DFT (r2SCAN) run on indium gallium oxide (amorphous, 1 In per 1 Ga), Ga atom (bonded to 4 O; 3.16 Å from the defect) at interstitial H (charge +1; as a hydroxyl; nearest metals In at 2.6 Å, Ga at 2.8 Å, In at 2.8 Å, Ga at 3.0 Å and Ga at 3.0 Å) (remark: such values missed their lab check; a learned potential made the glass) finished: ⁷¹Ga quadrupolar coupling constant C_Q = 19.6 MHz, electric field gradient asymmetry parameter = 0.64
DFT (r2SCAN) run on amorphous Ga2O3, Ga atom (bonded to 4 O; 3.96 Å from the defect) at an O vacancy holding one H (charge -1; as H on metal; the missing O was bonded to 3 Ga; nearest metals Ga at 1.6 Å, Ga at 1.9 Å, Ga at 2.4 Å, Ga at 3.2 Å and Ga at 3.5 Å) (remark: such values missed their lab check; a learned potential made the glass; metals trap two of the electrons, and in HSE06 such forms are almost never as stable as charge +1) finished: ⁷¹Ga quadrupolar coupling constant C_Q = -12.8 MHz, electric field gradient asymmetry parameter = 0.45
LAK on r2SCAN geometries run on amorphous mixed oxide of indium, gallium and zinc in the atomic proportions 2:1:1, Ga atom (neighbours O at 1.88, 1.92, 1.97 and 1.98 Å; H at 1.78 Å; nearest metal Zn at 3.04 Å; 1.78 Å from the defect) at interstitial H (charge -1; as H on metal; nearest metals Ga at 1.8 Å, In at 2.0 Å, Zn at 2.5 Å, In at 3.1 Å and Ga at 3.2 Å) (remark: such values missed their lab check; a learned potential made the glass; usually not the lowest form at this charge; the sign means little, as η is near 1) finished: ⁷¹Ga quadrupolar coupling constant C_Q = 2.8 MHz, electric field gradient asymmetry parameter = 0.86
LAK on r2SCAN geometries run on amorphous InGaZnO4 with a low mass density of 4.75 g cm⁻³, Ga atom (bonded to 4 O; 3.67 Å from the defect) at an O vacancy (charge 0; the missing O was bonded to 2 In and 1 Ga; nearest metals In at 1.5 Å, Ga at 1.9 Å, Zn at 3.0 Å, In at 3.1 Å and Ga at 3.4 Å) (remark: such values missed their lab check; a learned potential made the glass; includes a lasting rearrangement of the glass) finished: ⁷¹Ga quadrupolar coupling constant C_Q = -23.1 MHz
HSE06 on r2SCAN geometries run on indium gallium oxide (amorphous, 1 In per 2 Ga), Ga atom (bonded to 5 O; to 6 O without the defect; 3.96 Å from the defect) at an O vacancy holding one H (charge -1; as H on metal; the missing O was bonded to 2 In and 1 Ga; nearest metals Ga at 1.5 Å, In at 2.0 Å, In at 2.4 Å, Ga at 3.0 Å and Ga at 3.4 Å) (remark: such values missed their lab check; a learned potential made the glass; metals trap two of the electrons, and in HSE06 such forms are almost never as stable as charge +1) finished: ⁷¹Ga quadrupolar coupling constant C_Q = 25.6 MHz
HSE06 on r2SCAN geometries run on amorphous mixed oxide of indium, gallium and zinc in the atomic proportions 1:2:1, Ga atom (bonded to 4 O; 3.18 Å from the defect) (the lower in coupling of 2 such) at interstitial H (charge +1; as a hydroxyl; nearest metals Zn at 2.5 Å, Zn at 2.5 Å, Zn at 2.5 Å, Ga at 3.2 Å and Ga at 3.2 Å) (remark: such values missed their lab check; a learned potential made the glass) finished: ⁷¹Ga quadrupolar coupling constant C_Q = 12.1 MHz
HSE06 on r2SCAN geometries run on amorphous mixed oxide of indium, gallium and zinc in the atomic proportions 1:3:2, Ga atom (bonded to 4 O; 2.94 Å from the defect) at interstitial H (charge +1; as a hydroxyl; nearest metals Ga at 2.4 Å, Zn at 2.5 Å, Ga at 2.9 Å, In at 3.0 Å and In at 3.0 Å) (remark: such values missed their lab check; a learned potential made the glass) finished: ⁷¹Ga quadrupolar coupling constant C_Q = -15.8 MHz
LAK on r2SCAN geometries run on amorphous mixed oxide of indium, gallium and zinc in the atomic proportions 1:4:1, Ga atom (bonded to 4 O; 3.26 Å from the defect) at interstitial H (charge -1; as a hydroxyl; nearest metals Ga at 2.4 Å, Ga at 2.5 Å, Ga at 2.9 Å, In at 3.1 Å and Ga at 3.3 Å) (remark: such values missed their lab check; a learned potential made the glass; metals trap two of the electrons, and in HSE06 such forms are almost never as stable as charge +1) finished: ⁷¹Ga quadrupolar coupling constant C_Q = -11.4 MHz
LAK on r2SCAN geometries run on amorphous In-Ga-Zn oxide (In:Ga:Zn = 3:2:1), Ga atom (bonded to 4 O; 3.08 Å from the defect) at interstitial H (charge +1; as a hydroxyl; nearest metals Ga at 2.4 Å, Zn at 2.5 Å, Ga at 3.1 Å, In at 3.2 Å and Zn at 3.7 Å) (remark: such values missed their lab check; a learned potential made the glass) finished: ⁷¹Ga quadrupolar coupling constant C_Q = 9.8 MHz
HSE06 on r2SCAN geometries run on amorphous In-Ga-Zn oxide (In:Ga:Zn = 1:3:6), Ga atom (with a share of the trapped electrons; neighbours O at 1.85, 1.90 and 1.91 Å; nearest metal Ga at 2.37 Å; 4.1 Å from the defect) at an O vacancy holding one H (charge -1; as H on metal; the missing O was bonded to 1 Ga and 3 Zn; nearest metals Ga at 1.8 Å, Zn at 1.9 Å, Zn at 2.2 Å, Zn at 2.6 Å and Zn at 3.3 Å) (remark: such values missed their lab check; a learned potential made the glass; metals trap two of the electrons, and in HSE06 such forms are almost never as stable as charge +1) finished: ⁷¹Ga quadrupolar coupling constant C_Q = -23.8 MHz, electric field gradient asymmetry parameter = 0.50
LAK on r2SCAN geometries run on amorphous mixed oxide of indium, gallium and zinc in the atomic proportions 2:1:2, Ga atom (bonded to 4 O; 2.93 Å from the defect) at interstitial H (charge +1; as a hydroxyl; nearest metals Ga at 2.3 Å, Zn at 2.4 Å, Ga at 2.5 Å, Ga at 2.9 Å and In at 3.3 Å) (remark: such values missed their lab check; a learned potential made the glass; includes a lasting rearrangement of the glass) finished: ⁷¹Ga quadrupolar coupling constant C_Q = 14.0 MHz
LAK on r2SCAN geometries run on amorphous mixed oxide of indium, gallium and zinc in the atomic proportions 3:1:2, Ga atom (bonded to 4 O; 1.94 Å from the defect) at an O vacancy (charge +2; the missing O was bonded to 1 In, 1 Ga and 2 Zn; nearest metals Ga at 1.9 Å, In at 2.4 Å, Zn at 2.4 Å, Zn at 2.9 Å and Zn at 3.0 Å) (remark: such values missed their lab check; a learned potential made the glass; includes a lasting rearrangement of the glass) finished: ⁷¹Ga quadrupolar coupling constant C_Q = 26.6 MHz
HSE06 on r2SCAN geometries run on amorphous Ga-Zn oxide (Ga:Zn = 1:2), Ga atom (bonded to 5 O; 3.80 Å from the defect) at an O vacancy holding two H (charge +2; as one H on metal and a hydroxyl; the missing O was bonded to 2 Ga and 1 Zn; nearest metals Ga at 1.8 Å, Ga at 1.9 Å, Zn at 2.3 Å, Zn at 2.7 Å and Zn at 3.6 Å) (remark: such values missed their lab check; a learned potential made the glass) finished: ⁷¹Ga quadrupolar coupling constant C_Q = 36.9 MHz
LAK on r2SCAN geometries run on amorphous Ga-Zn oxide (Ga:Zn = 1:1), Ga atom (bonded to 4 O; 3.92 Å from the defect) at an O vacancy holding one H (charge -1; as H on metal; the missing O was bonded to 2 Ga and 2 Zn; nearest metals Zn at 1.9 Å, Ga at 2.1 Å, Ga at 2.1 Å, Zn at 2.2 Å and Zn at 3.2 Å) (remark: such values missed their lab check; a learned potential made the glass; metals trap two of the electrons, and in HSE06 such forms are almost never as stable as charge +1) finished: ⁷¹Ga quadrupolar coupling constant C_Q = 14.8 MHz
HSE06 on r2SCAN geometries run on gallium zinc oxide (amorphous, 5 Ga per 1 Zn), Ga atom (bonded to 4 O; 3.74 Å from the defect) at interstitial H (charge -1; as H on metal; nearest metals Ga at 1.6 Å, Ga at 2.5 Å, Ga at 2.8 Å, Ga at 3.0 Å and Ga at 3.3 Å) (remark: such values missed their lab check; a learned potential made the glass; usually not the lowest form at this charge) finished: ⁷¹Ga quadrupolar coupling constant C_Q = -18.7 MHz
DFT (r2SCAN) run on amorphous mixed oxide of indium, gallium and zinc in the atomic proportions 3:1:1, Ga atom (bonded to 4 O; 3.45 Å from the defect) at interstitial H (charge -1; as H on metal; nearest metals Zn at 1.7 Å, In at 1.9 Å, Zn at 2.5 Å, Ga at 3.0 Å and In at 3.1 Å) (remark: such values missed their lab check; a learned potential made the glass; usually not the lowest form at this charge) finished: ⁷¹Ga quadrupolar coupling constant C_Q = 15.9 MHz, electric field gradient asymmetry parameter = 0.30
LAK on r2SCAN geometries run on indium gallium oxide (amorphous, 3 In per 1 Ga), Ga atom (bonded to 5 O; 3.42 Å from the defect) at an O vacancy holding two H (charge 0; as two H on metals; the missing O was bonded to 1 In and 2 Ga; nearest metals Ga at 1.8 Å, In at 2.2 Å, Ga at 2.5 Å, Ga at 2.9 Å and Ga at 3.5 Å) (remark: such values missed their lab check; a learned potential made the glass) finished: ⁷¹Ga quadrupolar coupling constant C_Q = -12.4 MHz
LAK on r2SCAN geometries run on gallium zinc oxide (amorphous, 1 Ga per 5 Zn), Ga atom (bonded to 4 O; 3.33 Å from the defect) at interstitial H (charge -1; as a hydroxyl; nearest metals Zn at 2.5 Å, Zn at 2.6 Å, Zn at 2.7 Å, Zn at 3.0 Å and Zn at 3.0 Å) (remark: such values missed their lab check; a learned potential made the glass; it may ionize in a larger cell; metals trap two of the electrons, and in HSE06 such forms are almost never as stable as charge +1) finished: ⁷¹Ga quadrupolar coupling constant C_Q = 13.4 MHz